First-principles data

compound	symmetry	theory	cell volume per atom [Å^3/atom]
AuCoS<sub>2</sub>	C2/c	PBEsol	16.0